Calculated properties

[optB86b-vdW on r²SCAN geometries] AuAl₂ (space group Fm3̄m, #225), Sn diffusion via vacancies, Al-site substitutional–vacancy pair, vacancy also on the Al site (remark: not checked against measurements): Eb(solute–vacancy), with Eb > 0 for attraction = 0.36 eV
[r²SCAN-D4/SMD//B3LYP-D4] HF₂⁻-mediated Si–O bond breaking with NH₄⁺ participation in the SiO₂ model compound Si(OSiH₃)(OH)F-OSiH₃ in water, extra explicit H2O: 3, etchant: 1 mol/L, preassociated, mechanism: associative (remark: this method missed its lab check): Gibbs energy change ΔG for forming the prereaction complex from the separated reactants at 25 °C = 15.6 kJ mol⁻¹, relative Gibbs energy of intermediate 1 (adduct, 25 °C, separated reactants = 0) = 12.6 kJ mol⁻¹, free energy of intermediate 2 (an adduct) with respect to the isolated reactants at 25 °C = 23.6 kJ mol⁻¹, ΔG(TS3, Si–O cleavage) vs. separated reactants at 25 °C = 35.6 kJ mol⁻¹, G(product complex) − G(separated reactants) at 25 °C = -1.2 kJ mol⁻¹
[LAK on r²SCAN geometries] amorphous oxide of In and Zn in the atomic ratio 1:5, Zn atom (neighbours O at 1.86, 1.94 and 1.98 Å; nearest metal Zn at 2.62 Å; 2.21 Å from the defect) at an O vacancy with one H 2.7 Å away (charge 0; as H on metal; the missing O was bonded to 1 In and 2 Zn; the metals nearest to the vacant site are In at 1.7 Å, Zn at 2.2 Å, Zn at 2.5 Å, Zn at 2.6 Å and Zn at 3.1 Å) (remark: not checked against measurements; a learned potential made the glass; the isotropic part lacks core polarization; this form is never the stable one in HSE06): A_iso(⁶⁷Zn) = -0.6 MHz, ⁶⁷Zn hyperfine coupling Axx (smallest-magnitude principal value) = -5.0 MHz, ⁶⁷Zn hyperfine tensor eigenvalue of second-largest magnitude = -8.5 MHz, largest-magnitude principal value of the ⁶⁷Zn hyperfine tensor = 11.7 MHz
[r²SCAN on HSE06 geometries] h-BN, antisite N on the B sublattice adjacent to interstitial H (N_B–Hᵢ), at the measured lattice, charge 0, spin 1/2, about Cs symmetry, nucleus: B with 3 N at 1.45 to 1.48 Å, 2.51 Å from the atom with the most spin, mean of 2 alike: ¹¹B nuclear quadrupole coupling eQV_zz/h = 3.44 MHz, spin density integrated over the atom's Voronoi cell = 0.037 electrons
[HSE06 on r²SCAN geometries] SiGe (F-43m) with V on 6.25% of the Si sites (1.5×10²¹ cm⁻³), ordered alloy, periodic array of neutral dopants, at the undoped r2SCAN lattice, no spin-orbit coupling (remark: not checked against measurements; its carriers are neither clearly free nor bound; the valence band edge is ill-defined): centroid of the majority-spin V d resonance in the valence band relative to E_VBM = -1.05 eV, bottom of the majority-spin V d level in the valence band (above the valence band edge) = -1.07 eV, top of the V d level in the VB, majority spin, relative to the VBM = -1.02 eV, fractional occupation of the majority-channel V d level in the valence band = 100 %, share on V of the majority-spin V d level in the valence band = 39 %
[r²SCAN+rVV10] layered hexagonal (held flat) AlN with Mg on 16.7% of the cation sites and Ti on 16.7% of the cation sites, clamped to the wurtzite phase's (0001) plane at -2% biaxial strain, one quasi-random Al32Mg8Ti8N48 cell (remark: not checked against measurements): energy referenced to the wurtzite film = 409.3 meV per formula unit
[PBEsol] zinc blende GaN with Sb on 16.7% of the cation sites, stress-free, one quasi-random Ga40Sb8N48 cell (remark: not checked against measurements; sensitive to the k-mesh or electronic state): total energy difference with respect to the wurtzite phase = 1.6 meV per formula unit
[r²SCAN ΔSCF] monoclinic HfO2(010) between Mo(110) electrodes with 5.6 more O per nm², Hf atom (bonded to 1 N at 2.03 Å and 5 O at 2.11 to 2.21 Å; bonded to the added N; 3.2 Å into the monoclinic HfO2(010) from the electrode's outer plane) at N on O's site (4.5 Å into the monoclinic HfO2(010) from the electrode's outer plane) in a stack (remark: atoms' shifts narrowly missed their lab check; one small model of the interface; the oxide's binding energies are probably too high): Hf 4f binding energy relative to gas-phase HfF₄ (solid referenced to the Fermi level, gas to the vacuum level) = -9.13 eV
[HSE06 ΔSCF] amorphous HfO₂ film on amorphous InGaZn₄O₇, Zn atom (bonded to 2 O at 1.95 to 1.97 Å and 1 Ga at 2.40 Å; 1.6 Å from the defect's centre; 0.6 Å into the amorphous InGaZn4O7 from the interface) at an O vacancy (charge 0; 2.0 Å into the amorphous InGaZn4O7 from the interface) in a stack (remark: atoms' shifts narrowly missed their lab check; one small model of the interface; includes a wider rearrangement of the stack; atoms move off their sites): ΔEB(Zn 2p) relative to the same atom in the defect-free system = 0.23 eV
[r2SCAN] La- and H-doped o-ZrO₂ (Pca2₁), La on 6.25% of cation sites and H on 3.12% of anion sites, 0 GPa, one Zr₃₀La₂O₆₂H₂ quasirandom supercell, lowest of the unconstrained ferroelectric switching paths found, 32 formula units (remark: not checked against measurements): activation barrier for ferroelectric switching = 41.4 meV per formula unit
[DD-PBE0 on HSE06 geometries] β-Ga₂O₃ (space group C2/m, #12), substitutional Li on the Ga site (Li_Ga), charge -1, spin 1/2, on the Ga site with 4 O at a mean 1.84 Å, about Cs symmetry, nucleus: Ga with 4 O at 1.78 to 1.88 Å, 3.48 Å from the atom with the most spin, mean of 2 alike (remark: the isotropic part lacks core polarization): isotropic hyperfine parameter a(⁶⁹Ga) = -2.79 MHz, anisotropic part (A∥ − a_iso)/2 of the ⁶⁹Ga hyperfine interaction = 0.38 MHz
[r²SCAN+rVV10] β-Si3N4(0001) with 6.0 NH2 and 6.0 NH per nm², band of the C-H stretch of CH2 bonded to two C (the higher in wavenumber of 2 such; one mode per cell) at the reacting site after the step Ru(chd)(CO)3 → Ru(chd)(CO)2* + CO (chd = 1,3-cyclohexadiene), 1.5 nm² cell (remark: the product may have lower forms): mean bond distance of the stretching bonds = 1.094 Å, longitudinal Cartesian force constant between the bonded atoms = 29.2 eV/Å²
[G0W0@ωB97X-D3(BJ)//ωB97X-D3(BJ)] gaseous c-C4H2F4, name: 3,3,4,4-tetrafluorocyclobutene (remark: not checked against measurements): binding energy of the occupied level numbered 13 from the HOMO, degenerate sets counted once = 20.3 eV, binding energy of the occupied level numbered 14 from the HOMO, degenerate sets counted once = 23.0 eV, binding energy of the occupied level numbered 15 from the HOMO, degenerate sets counted once = 28.6 eV, binding energy of the occupied level numbered 16 from the HOMO, degenerate sets counted once = 37.8 eV, binding energy of the occupied level numbered 17 from the HOMO, degenerate sets counted once = 39.6 eV
[r²SCAN on HSE06 geometries] hexagonal La₂O₃ (space group P3̄m1, #164), substitutional Mn on the La site (Mn_La), charge +1, spin 3/2, about Cs symmetry, nucleus: La with 7 O at 2.32 to 2.71 Å, 3.36 Å from the atom with the most spin, mean of 3 alike (remark: this charge is never the stable one): spin density integrated over the atom's Voronoi cell = 0.005 electrons
[r²SCAN on r²SCAN+rVV10 geometries] hydrogenated amorphous silicon carbonitride (a-SiCN:H, 21 at.% H, Si₄₆N₃₂C₂₆H₂₈ cell), reaction Si-H + H2 → Si-H + H2 of one molecule with one Si-H bond, single representative site, d(Si–H) = 1.46 Å, attacked Si coordination: 1 H + 3 N, leaving H coordination: 1 Si (remark: not checked against measurements; the glass is a bond-switching model; this glass's gap and easiest reactions may be those of defects): pre-reaction complex (PRC) formation energy from the free gas molecule and the empty glass host = 0.21 eV
[PBE0-D3(BJ)//ωB97X-D3(BJ)] gas-phase ion-pair formation e⁻ + MnCp(CO)(N2) → MnCp(N2)⁻ (as loosely held pieces) + CO⁺ + e⁻ (remark: not checked against measurements; a ground state's spin is unsure): thermochemical onset at 0 K = 14.39 eV
[rev-vdW-DF2] O adatom on Rh(111) already carrying 9.9 F atoms/nm², cell cross-section 1.01 nm^2: d_min(O–Rh), adsorbate O to surface Rh = 1.94 Å
[RPBE on r²SCAN geometries] RuSi (space group Pm3̄m, #221), substitutional Re on the Si site (Re_Si) (remark: not checked against measurements; may not be converged with the cell's size): Re impurity formation energy, referenced to bulk Re and bulk Si = 3.41 eV
[DD-r²SCAN] AlN, substitutional B on the Al site adjacent to interstitial H (B_Al–Hᵢ), net spin moment: 1 μB for charge 0, 0 μB for charge -1, metastable defect configuration for charge -1 (remark: one charge is never the lowest (negative U); such values missed their lab check): E(q = 0, Req of q = -1) − E(q = 0, Req of q = 0) = 1.44 eV, HR factor, q = 0, starting at the q = -1 geometry = 22, effective phonon energy ħΩ in charge state 0, along the 0/-1 configuration coordinate = 61 meV, E(q = -1, Req of q = 0) − E(q = -1, Req of q = -1) = 1.19 eV, HR factor, q = -1, starting at the q = 0 geometry = 16, effective phonon energy ħΩ in charge state -1, along the 0/-1 configuration coordinate = 70 meV
[HSE06 on r²SCAN geometries] Sn-doped cubic BN (F-43m) with 6.25% of the B sites substituted (5.3×10²¹ cm⁻³), periodically repeated neutral dopants, lattice constants fixed at the undoped r2SCAN values, no SOC (remark: not checked against measurements): rigid-band EF − E_CBM of the pure host at equal electron concentration = 1.160 eV, g(EF) of the undoped host in the rigid-band model at equal electron concentration = 7.8e+21 per eV per cm³
[PBEsol ΔSCF on r²SCAN+rVV10 geometries] a-Ta₂O₅ (4.7 OH/nm²), surface O atom (bonded to Ta, and to Al of the adsorbate; 0.2 Å below the adsorbate-free surface's top heavy atom) beside the adsorbed product of the step O-H* + O-AlMeCl* → (O)2AlCl* + CH4 (earlier: AlMe2Cl monomer binds at O-H and loses Me as CH4), adsorption density 0.79 nm⁻² (remark: its lab check passed, but had no case like this; one small patch, and a learned potential made the glass; the surface is metastable, as it has a lower form; the product may have lower forms): O 1s core-level binding energy (CLBE, from the surface's pre-adsorption vacuum level, aligned to one measured peak) = 535.10 eV, oxygen 1s core-electron binding energy shift (ΔCEBE) from the same level in the substrate = -0.24 eV
[r²SCAN+rVV10//rev-vdW-DF2] dissociation of adsorbed CH₃CH(CH₃)OH into adsorbed CH₃CH(CH₂)OH and H on Cl-precovered Ru(0001) (5.9 Cl atoms per nm²), cell cross-section 1.02 nm^2 (remark: the same calculation in rev-vdW-DF2 missed its lab check on clean surfaces' barriers; any barrier to entering the layer is left out): Ea,app (from the gas-phase reactant) = -0.43 eV
[HSE06 on r²SCAN geometries] amorphous In-Ga-Zn oxide (In:Ga:Zn = 1:2:1), O atom (bonded to 1 In and 3 Ga; to 2 Ga without the defect; 2.67 Å from the defect) at interstitial H (charge -1; as H on metal; nearest metals Ga at 1.6 Å, Ga at 2.7 Å, Ga at 2.9 Å, Zn at 3.2 Å and Zn at 3.4 Å) (remark: such values missed their lab check; a learned potential made the glass; usually not the lowest form at this charge): ¹⁷O quadrupole coupling constant (C_Q) = 4.40 MHz
[r²SCAN+rVV10//rev-vdW-DF2] hydrogen loss from adsorbed CH₃CH(CH₃)NCH₂ (CH₃CH(CH₃)NCH₂* → CH₃CH(CH₃)NCH* + H*) on the Ni/Si-terminated NiSi(010) slab with bulk axes b < a < c (remark: not checked against measurements): ΔEr (each adsorbed species calculated separately) = 0.19 eV
[r²SCAN+rVV10//rev-vdW-DF2] RhCl(CO) adsorbed on Si-terminated MnP-type RhSi(011) (axes b < a < c) precovered with 15.2 Si per nm², 1.58 nm² cell (remark: the same calculation in rev-vdW-DF2 missed its lab check on clean surfaces; an adsorbed state may be short-lived): formation energy relative to Rh(s), CH₄(g), H₂O(g), HCl(g) and H₂(g) = -0.08 eV
[r²SCAN on r²SCAN+rVV10 geometries] dimerized (100) surface of Si₀.₅Ge₀.₅ with (2×1) periodicity and one chlorine atom adsorbed on each dimer atom, C atom (in C2H5; bonded to 3 H and C) of reacted AlEt3 (split into C4H10AlCl (with Cl from the slab, with no bond to the surface) and C2H5 (on Si)), adsorption density 0.82 nm⁻² (remark: one random arrangement of the alloy; other products may be lower): Bader charge on C in the ground state = 0.01 e, Bader charge on core-ionised C, counting the hole's positive charge = -1.09 e, Bader electrons gained by the adsorbate upon core-hole creation (overestimates the charge transfer) = 0.18
[transition-state theory on PBEsol] single Co atom adsorbed on Ti(0001) at a biaxial strain of −1.5% (remark: not checked against measurements; the program warned about an electronic state; functionals disagree on its spin): single-path hopping rate in the most favorable direction at 25 °C = 5.5e+07 s⁻¹, single-path hopping rate in the most favorable direction at 100 °C = 4.8e+08 s⁻¹, single-path hopping rate in the most favorable direction at 250 °C = 5.8e+09 s⁻¹, single-path hopping rate in the most favorable direction at 400 °C = 2.3e+10 s⁻¹
[harmonic transition-state theory on rev-vdW-DF2] the reaction SiH3Cl* → SiH3* + Cl* on Si-terminated PtSi(011) (axes b < a < c) precovered with 6.3 Cl per nm², 1.58 nm² cell (remark: this method missed its lab check on clean surfaces' barriers; the layer rearranges into a higher form than its reference, and a lower one may exist; the surface itself rearranges): 300 °C reverse rate constant per site at unit coverages, log10(k/s⁻¹) = 1.3
[DD-r²SCAN] diamond cubic Si (space group Fd-3m), Au on Si's site next to interstitial Li, net spin 3 μB at charge +1 and 2 μB at charge 0 (remark: the spin is unsure; such values missed their lab check): E(q = +1, Req of q = 0) − E(q = +1, Req of q = +1) = 0.09 eV, HR factor, q = +1, starting at the q = 0 geometry = 3.6, effective phonon energy ħΩ in charge state +1, along the +1/0 configuration coordinate = 25 meV, E(q = 0, Req of q = +1) − E(q = 0, Req of q = 0) = 0.09 eV, HR factor, q = 0, starting at the q = +1 geometry = 3.6, effective phonon energy ħΩ in charge state 0, along the +1/0 configuration coordinate = 25 meV
[HSE06] GaN, substitutional Cd on the Ga site adjacent to substitutional Sc on the Ga site (Cd_Ga–Sc_Ga), charge 0, spin 1/2, about Cs symmetry, nucleus: Ga with 4 N at 1.93 to 1.95 Å, 1.95 Å from the atom with the most spin (remark: the isotropic part lacks core polarization): isotropic hyperfine parameter a(⁶⁹Ga) = -85.8 MHz, anisotropic part (A∥ − a_iso)/2 of the ⁶⁹Ga hyperfine interaction = 0.97 MHz
[rev-vdW-DF2//r²SCAN+rVV10] bare monoclinic HfO2(001), etch step *HfF2 + HF(g) → *HfF2-F + H (on 1 O), where F is shared with Hf (HF splitting its H-F bond; once the site has reacted with 2 HF), 1.06 nm² cell (remark: not checked against measurements; a barrierless path may exist; a higher saddle may lie on the way; a lower path may exist; the product is barely a minimum; the saddle covers only a later part of the step; the saddle covers only part of the step; the saddle may be that of another motion; the surface is metastable, as it has a lower form): reverse reaction barrier = 0.01 eV
[HSE06-D3(BJ)//r²SCAN+rVV10] MgCl₂(101̄4) surface, ligand transfer Cl* + BBr3 → Br* + BClBr2, which hands Br to a top Mg atom (originally bonded to 5 Cl), 1.56 nm^2 surface supercell (remark: r2SCAN+rVV10 missed its lab check on barriers; a lower path may exist; the saddle may be that of another motion): activation energy from the adsorbed state = 1.37 eV, transition-state energy relative to the separated reactants = 0.53 eV, reverse activation barrier relative to an intermediate = 1.24 eV, maximum energy climb along the path through desorption, from any state to a later one = 1.37 eV